Calculated properties

Formula; System; Functional; Remark; Stable charge with the Fermi level at the VBM of amorphous InGaZnO4 [e]; Stable charge with the Fermi level at the CBM of amorphous InGaZnO4 [e]
a Ga vacancy with added 2 H near the interface of amorphous SiO2 on amorphous InGaZnO4; 2.6 Å into the amorphous InGaZnO4 from interface 1; TASK; "one site in one model; shallow levels aren't counted; includes a wider rearrangement of the stack"; 1; -1